Simulation summary

SnTaVS6 in P-31c, trigonal | PBEsol+DMFT | calculated bandgap 0.00 eV
Zn4SnTe4Se in Cm, monoclinic | PBEsol | direction-averaged hole mass m_h (harmonic mean) 0.854 mₑ
Ba2Ag2HfSe4S in Cm, monoclinic | PET-OMAD-S (machine-learned potential) (remark: without LO-TO splitting) | top zone-centre optical mode 249 cm⁻¹
Sc2GeO2 in I4/mmm, tetragonal | AM05 | N(E) within ~0.2 eV of E_F 0.278 states/eV per atom
V2CSb in P63/mmc, hexagonal, biaxially strained by +4.5% in the (0001) plane | PET-MAD-S 1.6 (machine-learned potential) | strain-induced change in total energy 48.25 meV/atom | mean in-plane stress (negative in compression) 11.99 GPa
Ce2ZnNiN in P4/mmm, tetragonal | HSE06 | N(E) within ~0.2 eV of E_F 0.964 states/eV per atom | Hill shear modulus 48.08 GPa | Hill-averaged Young's modulus 125.8 GPa | elastic constant C11 204.6 GPa | elastic constant C12 55.64 GPa | elastic constant C13 75.90 GPa
Sn4Hg2S3Te3 in Pm, monoclinic, P = 1 GPa | HSE06 | calculated minimum direct band gap 1.065 eV
CoMn3 in P4/nmm | HISS (remark: doubtful: the cells may be in different spin or electronic states, so their differences needn't come from the stated change) | N(E) within ~0.2 eV of E_F 0.297 states/eV per atom | spin polarization P close to the Fermi level -40.15 %
SrCdCr2O8 in I-4m2, tetragonal | PBEsol (remark: without LO-TO splitting) | top zone-centre optical mode 935 cm⁻¹
Mg2AlSi2 in Immm, orthorhombic, +0.8% [010] uniaxial strain | HSE06 | cell volume per atom 18.1 A^3/atom
Bi3GaS3Te3 in Pm, monoclinic, lattice parameters set to Bi3SbS3Te3 values | r2SCAN+rVV10 | average electron effective mass 0.34 mₑ
α-N in Pa-3, cubic, -2.4% [110] uniaxial strain | TASK (remark: doubtful) | direction-averaged hole mass m_h (harmonic mean) 8.075 mₑ